Simulation summary

an oxygen vacancy close to the interface between SiO₂ and the polar faces of 4H-SiC (model 3) (0.6 Å into the amorphous SiO2 from interface 2, the C face, (000-1), of 4H-SiC against SiO2, at a site bonded to 1 C + 1 Si) was studied in TASK (remark: one site in one model; one charge is only metastable; not converged with the cell's size; the same calculation in HSE06 missed its lab check), where its +1/0 trap level above the valence band edge of 4H-SiC equals -1.75 eV.